{"compound": "hafnium zirconate (HfZrO4)", "space_group": "Pc", "system": "Au_Hf, net spin 0 μB at charge -1 and 1 μB at charge -2", "method": "DD-r2SCAN + one-dimensional multiphonon theory with HSE06 coupling", "remark": "such values missed their lab check badly, and real capture can be far faster", "σn(T = 300 K) for direct multiphonon capture of an electron at a defect of charge -1 [cm²]": 5.6e-22}
{"compound": "alpha-aluminum(III) oxide", "space_group": "R-3c", "system": "Ag_Al, net spin 1 μB at charge +1 and 2 μB at charge 0", "method": "HSE06 + one-dimensional multiphonon theory", "remark": "from an extrapolated curve; other routes probably dominate; depends on where the coupling is taken; such values missed their lab check badly, and real capture can be far faster", "direct NMP hole capture cross section, 300 K, charge state 0 [cm²]": 8.9e-21, "direct NMP hole capture cross section, 150 K, charge state 0 [cm²]": 1.2e-20, "direct NMP hole capture cross section, 450 K, charge state 0 [cm²]": 8e-21, "hole capture coefficient Cp at 300 K by direct multiphonon capture, initial charge state 0 [cm³/s]": 7.1e-14, "thermal activation energy of σp near 300 K, hole capture by the defect in charge state 0 [eV]": -0.01}
{"compound": "diamond cubic elemental silicon", "system": "(C_i + In_Si) complex, net spin 1 μB at charge 0 and 0 μB at charge -1", "method": "r2SCAN + one-dimensional multiphonon theory with HSE06 coupling", "remark": "from an extrapolated curve; other routes probably dominate; such values missed their lab check badly, and real capture can be far faster", "direct NMP hole capture cross section, 300 K, charge state -1 [cm²]": 2.1e-18}
{"compound": "monoclinic HfO2", "space_group": "P21/c", "system": "N on O's site next to N on O's site, on the O site with 4 Hf neighbours at a mean 2.20 Å and the O site with 4 Hf neighbours at a mean 2.20 Å, net spin 1 μB at charge -1 and 0 μB at charge -2, in a metastable form at charge -2", "method": "HISS + one-dimensional multiphonon theory with HSE06 coupling", "remark": "one charge is never the lowest (negative U); the pair isn't bound at some charges; the host also self-traps holes; from an extrapolated curve; other routes probably dominate; depends on where the coupling is taken; such values missed their lab check badly, and real capture can be far faster", "direct NMP hole capture cross section, 300 K, charge state -2 [cm²]": 7.3e-22}